crystal & space group & theory & result & measured \\
\hline
rhombohedral LuHCl & R-3m, #166 & r²SCAN & plasma energy 1.5 eV; root mean square Fermi speed 0.29 ×10⁶ m/s; states of both spins at Fermi level 0.19 per eV per atom; electron phonon coupling lambda 0.20; transport electron phonon coupling 0.24; phonon energy below which half of the transport coupling lies 13 meV & - \\
tetragonal Cu$_2$O & I4$_1$/amd, #141 & HSE & electronic permittivity 9.02; refractive index 3.00; birefringence 0.291; reflectance below the gap 0.250; electronic polarisability 6.04 Å³ per formula unit & Cu2O (Pn-3m): electronic permittivity 6.46; Cu2O (cuprite, Pn-3m): refractive index 2.849 (298 K, red light) \\